First-principles data

crystal, space group, system, method, remark, formation energy [eV]
silica, #198, "neutral vacancy on the O sublattice (V_O) (site 2 of 2), supercell of 24 atoms, under silicon-rich conditions", PBE+D3(BJ), doubtful: it includes the strain energy of another functional's geometry, 0.90
tantalum disulfide, -, "neutral antisite S on the Ta sublattice (S_Ta) in a sheet, supercell of 36 atoms, under sulfur-rich conditions", GGA-PBE, doubtful: it includes the strain energy of another functional's geometry, 1.29
Ga6P3As2Sb, P3m1, "neutral Ga-on-P antisite (site 2 of 3), 36-atom cell, from the pure elements", PET-OMat-S (machine-learned potential), -, 1.79
WVS4, #187, "neutral vacancy on the W sublattice (v_W), 24-atom supercell, referenced to the pure elements", PET-OMat-S (machine-learned potential), doubtful: it includes the strain energy of another functional's geometry, 6.15
Bi3As5, #160, "neutral antisite Bi on the As sublattice (Bi_As) (next to 3 Bi), supercell of 32 atoms, under bismuth-rich conditions", GGA-PBE, -, 0.58
IrAuAg2, Pmm2, "neutral Ir-on-Au antisite, 32-atom cell, from the pure elements", GGA-PBE, -, 0.31
zirconium nitride bromide, #59, "neutral vacancy on the N sublattice (V_N), 24-atom supercell, referenced to the pure elements", PET-OMat-S+D3(BJ) (machine-learned potential), -, 3.65
TiNbCN, #160, "neutral vacancy on the Nb sublattice (V_Nb), 28-atom supercell, referenced to the pure elements", PET-MAD-S 1.6 (machine-learned potential), -, 3.39